| crystal | system | theory | remark | result |
|---|---|---|---|---|
| reaction HCl* → Cl* + H* on Mo/Si-terminated tetragonal MoSi2(110) | - | rev-vdW-DF2 | the saddle is mainly another motion than the bond's breaking | Cl-H distance in the transition state (breaking bond) 1.34 Å; magnitude of the transition state's imaginary frequency (rigid slab) 303 cm-1; net Bader charge on the adsorbate in the transition state -0.06 e; zero-point correction to the forward barrier -0.04 eV |
| reaction HCl* → Cl* + H* on Si-terminated CoSi2(111) precovered with 8.1 Cl per nm² | in-plane cell area 1.12 nm² | rev-vdW-DF2 | the barrier may be too high, as the path starts above the reactants' lowest state; the surface itself rearranges | Cl-H distance in the transition state (breaking bond) 1.55 Å; magnitude of the transition state's imaginary frequency (rigid slab) 845 cm-1; net Bader charge on the adsorbate in the transition state -0.25 e; zero-point correction to the forward barrier -0.07 eV |
| reaction HCl* → Cl* + H* on Al-terminated θ-CuAl2(001) precovered with 9.6 Cl per nm² | in-plane cell area 1.46 nm² | rev-vdW-DF2 | the layer has a lower arrangement that the search missed; the surface itself rearranges; may include a further rebuilding of the surface | Cl-H distance in the transition state (breaking bond) 1.46 Å; magnitude of the transition state's imaginary frequency (rigid slab) 515 cm-1; zero-point correction to the forward barrier -0.09 eV |
| the reaction HCl* → Cl* + H* on Mo(321) precovered with 9.0 Cl per nm² | 1.11 nm² cell | rev-vdW-DF2 | the layer rearranges into a higher form than its reference, and a lower one may exist; the saddle is mainly another motion than the bond's breaking | Cl-H distance in the transition state (breaking bond) 1.33 Å; magnitude of the transition state's imaginary frequency (rigid slab) 311 cm-1; net Bader charge on the adsorbate in the transition state -0.01 e; zero-point correction to the forward barrier -0.03 eV |
| reaction HCl* + O* → OH* + Cl* on Si-terminated C49-TiSi2(021) (axes a < c < b) | - | rev-vdW-DF2 | - | Cl-H distance in the transition state (breaking bond) 1.42 Å; H-O distance in the transition state (forming bond) 1.44 Å; magnitude of the transition state's imaginary frequency (rigid slab) 125 cm-1; net Bader charge on the adsorbate in the transition state -1.45 e; zero-point correction to the forward barrier -0.01 eV |
| the reaction HCl* → Cl* + H* on Mo/N-terminated β-Mo2N(001) | - | rev-vdW-DF2 | - | Cl-H distance in the transition state (breaking bond) 1.41 Å; magnitude of the transition state's imaginary frequency (rigid slab) 186 cm-1; net Bader charge on the adsorbate in the transition state -0.08 e; zero-point correction to the forward barrier -0.05 eV |
| the reaction HCl* → Cl* + H* on Ir(111) precovered with 5.8 CO per nm² | 1.03 nm² cell | rev-vdW-DF2 | - | Cl-H distance in the transition state (breaking bond) 1.38 Å; magnitude of the transition state's imaginary frequency (rigid slab) 90 cm-1; net Bader charge on the adsorbate in the transition state -0.01 e; zero-point correction to the forward barrier -0.05 eV |
| elementary step *HCl → *Cl + *H on the Al/Rh-terminated (110) surface of RhAl | - | rev-vdW-DF2 | - | Cl-H distance in the transition state (breaking bond) 1.52 Å; magnitude of the transition state's imaginary frequency (rigid slab) 177 cm-1; net Bader charge on the adsorbate in the transition state -0.22 e; zero-point correction to the forward barrier -0.05 eV |